Calculated properties

According to r2SCAN+D3(BJ), a sheet of ErHCl in R-3m (2 layers) (remark: doubtful) has a workfunction of 4.03 eV.
At the WC level, a (10-10)-oriented surface of Ti3Co2Al3 in No. 189 (film 11.6 angstroms in thickness) shows a workfunction of 3.66 eV.
According to DFT-PBEsol, a (110)-oriented surface of tetrataenite (FeNi) (film 8.7 angstroms in thickness) has a workfunction of 4.71 eV.
According to vdW-DF, a (11-20)-oriented surface of Cd5S4Se in No. 166 (film 5.8 angstroms in thickness) has a workfunction of 4.92 eV.
At the r2SCAN+D3(BJ) level, the (10-10) surface of Zr6AlAs2 in P-62m (6.3 Å film) shows a workfunction of 3.63 eV.
According to optB88-vdW, a (111)-oriented surface of cesium hexabromotungstate(IV) (Cs2WBr6) in No. 225 (film 6.1 angstroms in thickness) has a workfunction of 4.16 eV.
According to r2SCAN+SOC, the (110) surface of Ti2WRu in P4/mmm (6.5 Å film) has a workfunction of 4.64 eV.
According to DFT-HSE06, a (0001)-oriented surface of Ti6Ta2Mo in No. 147 (film 8.4 angstroms in thickness) has a workfunction of 3.34 eV.
At the DFT-r2SCAN level, a (001)-oriented surface of Pd5AuIn6 in No. 10 (film 20.9 angstroms in thickness) shows a workfunction of 4.54 eV.
According to r2SCAN+D3(BJ), a (110)-oriented surface of Zr4AuIn3 in No. 123 (film 8.8 angstroms in thickness) has a workfunction of 3.89 eV.
At the DFT-PBEsol level, a (001) slab of Ni8Ga2Sb (≈11-Å-thick layer with the outermost Ni substituted by Co, indices in the ordered crystal's lattice basis) shows a workfunction of 4.50 eV.
At the TASK level, a (10-10) slab of HfRhAs (film thickness ~11 Å, plane indexed on the ordered lattice) shows a workfunction of 3.14 eV.
At the rSCAN level, a sheet of YGaI in P-3m1 (1 layer) shows a workfunction of 4.23 eV.
At the DFT-r2SCAN level, a (10-10) slab of Cu7Zn2 (thickness ≈ 12 Å, Au substituted for the outermost Cu) shows a workfunction of 4.90 eV.
According to DFT-r2SCAN, a (110) slab of MoCr (thickness ≈ 10 Å, Fe substituted for the outermost Cr) (remark: doubtful) has a workfunction of 4.60 eV.
According to DFT-r2SCAN, a (10-10)-oriented surface of Sc4RhPd2Ag in No. 166 (film 5.3 angstroms in thickness) has a workfunction of 3.38 eV.
At the DFT-HSE06 level, a (001)-oriented surface of YRuO4 in No. 14 (film 3.6 angstroms in thickness) shows a workfunction of 5.17 eV.
At the r2SCAN+SOC level, a (11-20)-oriented surface of PtPd in No. 187 (film 6.8 angstroms in thickness) shows a workfunction of 4.83 eV.
At the DFT (LDA) level, a (100)-oriented surface of AlB2N2P in No. 119 (film 4.5 angstroms in thickness) shows a workfunction of 5.28 eV.
At the r2SCAN+SOC level, a (10-10)-oriented surface of Sc6PtSe2 in No. 189 (film 19.4 angstroms in thickness) shows a workfunction of 3.31 eV.
According to SG4, a (010)-oriented surface of Y2Rh2Zn in No. 15 (film 10.6 angstroms in thickness) has a workfunction of 3.23 eV.
At the vdW-DF3-opt1 level, a (110)-oriented surface of TiNi2Cu in No. 123 (film 6.4 angstroms in thickness) shows a workfunction of 4.82 eV.
According to DFT-HSE06, a (100)-oriented surface of Mg2IrSi2 in No. 127 (film 6.2 angstroms in thickness) has a workfunction of 3.51 eV.
At the DFT-r2SCAN level, the (11-20) surface of Ru2Ir2Co in R3m (5.3 Å film) (remark: doubtful) shows a workfunction of 4.74 eV.
At the DFT (LDA) level, a (10-10)-oriented surface of MoVC2 in No. 164 (film 7.4 angstroms in thickness) shows a workfunction of 4.87 eV.
At the DFT-r2SCAN level, a (110)-oriented surface of In6HgTe4 in No. 2 (film 12.1 angstroms in thickness) shows a workfunction of 4.43 eV.
According to DFT-PBEsol, a (010)-oriented surface of Ba3TcO6 in No. 12 (film 12.0 angstroms in thickness) has a workfunction of 2.66 eV.
According to WC, a (101)-oriented surface of TaPd in No. 123 (film 11.5 angstroms in thickness) has a workfunction of 4.63 eV.
At the DFT-HSE06 level, a (100)-oriented surface of Sc2Ni2Si in No. 71 (film 3.9 angstroms in thickness) shows a workfunction of 3.70 eV.
At the HISS level, a (010)-oriented surface of Mn2TiSe4 in No. 8 (film 8.7 angstroms in thickness) shows a workfunction of 5.70 eV.
At the HSE12s level, the (10-10) surface of PdNi5 in P-62m (11.3 Å film) (remark: doubtful) shows a workfunction of 4.07 eV.
At the DFT-PBEsol level, the (110) surface of Heusler HfPd2Al in Fm-3m (4.5 Å film) shows a workfunction of 4.14 eV.